Simulation summary

a (101)-oriented tetragonal palladium sulfide surface [P42/mmc] (6.0 Å thick film) was studied in TASK, where its work function equals 5.84 eV. Within DFT-HSE06, a (101)-oriented tetragonal Rh1 Ru4 Ti5 surface [P4/mmm] (12.0 Å thick film) is found to have a density of states within about 0.2 eV of the Fermi level of 0.433 states/eV per atom. The neutral V_Ru defect (next to 8 Al, 1 Ni and 5 Ru) in orthorhombic Al6 Co1 Ni2 Ru3 [Amm2] (24-atom supercell, elemental reference states) was studied in DFT (LDA) (remark: doubtful: it includes the strain energy of another functional's geometry), where its formation energy equals 1.49 eV. Within BEEF-vdW, a neutral Ni-on-Sn antisite (next to 7 Ni) in Ni7Sn8 [P2/m] (30-atom cell, Ni-rich) (remark: doubtful: it includes the strain energy of another functional's geometry) is found to have a formation energy of 0.72 eV. KYTe2 [R-3m] was studied in DFT-PBEsol, where its volume equals 34.3 Å³ per atom. The Sn_Ga defect (16-fold site) in monoclinic Ga3 N2 Y7 [P2/m] (1 in every 6 substituted) was studied in DFT-HSE06, where its substitution energy equals -0.62 eV. The neutral N_i defect in hexagonal S1 Sc2 [P63mc] (Sc-rich limit, 24-atom supercell) was studied in vdW-DF3-opt1 (remark: doubtful: it includes the strain energy of another functional's geometry), where its formation energy equals -4.21 eV. The La_Zr defect in monoclinic O6 Pb1 Sr2 Zr1 [P21/c] (1 in every 4 substituted) was studied in DFT-r2SCAN, where its substitution energy equals 4.20 eV. orthorhombic Al1 Fe2 Pt3 [Cmmm] was studied in DFT-PBEsol (remark: without LO-TO splitting), where its highest zone-center phonon frequency equals 326 cm⁻¹. Within DFT-PBEsol, the Ru_Pb defect in B1 lead telluride (1 in every 16 substituted) (remark: doubtful: two programs disagree under PBEsol) is found to have a substitution energy of 2.70 eV. Within DFT-PBEsol, a (010)-oriented orthorhombic Ca1 Mg2 S3 surface [Immm] (8.1 Å thick film) is found to have an electron affinity of 2.13 eV. Within DFT-PBEsol, the neutral V_Pt defect (next to 3 Ni and 9 Pt) in hexagonal Ni1 Pt3 [P-6m2] (supercell of 36 atoms) (remark: doubtful) is found to have a net spin moment of the cell of 13.92 μB. A neutral Ge-on-Sn antisite in SnGe3 [R-3m] (32-atom cell) was studied in SCAN+rVV10, where its density of states within about 0.4 eV of the Fermi level equals 0.070 states/eV per atom. a (010)-oriented monoclinic Ge1 Ru1 Sc2 Si1 surface [C2/m] (6.1 Å thick film) was studied in DFT-r2SCAN, where its work function equals 4.02 eV. The (11-20) surface of LaRhGa [P63/mmc] (4.4 Å film) was studied in DFT-HSE06, where its work function equals 2.87 eV. Within HSE12, the Sn_Si defect in epsilon-FeSi-type nickel monosilicide (1 in every 16 substituted) is found to have a density of states within about 0.4 eV of the Fermi level of 0.227 states/eV per atom. a (110)-oriented tetragonal Sn1 Ta8 surface [I4/mmm] (6.9 Å thick film) was studied in DFT-PBEsol, where its density of states within about 0.2 eV of the Fermi level equals 1.404 states/eV per atom. Within DFT-PBEsol, the F_N defect (next to 3 Hf and 3 Sc) in monoclinic Hf2 N4 Sc3 [C2/m] (1 in every 12 substituted) is found to have a density of states within about 0.4 eV of the Fermi level of 0.341 states/eV per atom. Within DFT-HSE06, the neutral In_i defect in trigonal F6 In1 Mo1 Zn1 [P312] (supercell of 27 atoms) (remark: doubtful) is found to have a net spin moment of the cell of 8 μB. Within CHGNet 0.3.0 (machine-learned potential), triclinic O5 Ta1 V1 [P-1] is found to have an energy of mixing from Ta2O5 and V2O5 in the C2/c structure of 10.71 meV/atom. The neutral V_Ir defect in tetragonal Fe1 Ir1 O4 [I41md] (24-atom supercell, elemental reference states) was studied in DFT (LDA) (remark: doubtful: it includes the strain energy of another functional's geometry), where its formation energy equals 5.11 eV. Within DFT-PBEsol, monoclinic Ba2 Bi2 In2 P1 [C2/m] (remark: without LO-TO splitting) is found to have a highest zone-center phonon frequency of 291 cm⁻¹. a (100)-oriented orthorhombic perovskite zinc metagermanate surface (5.1 Å thick film) was studied in DFT-PBEsol, where its electron affinity equals 5.02 eV. Within DFT-HSE06, a (101)-oriented film of H2 Ra2 Te1 (roughly 8 angstroms thick, using the ordered phase's crystallographic axes, outermost hydrogen atoms replaced by chlorine) is found to have a calculated smallest direct gap of 2.802 eV.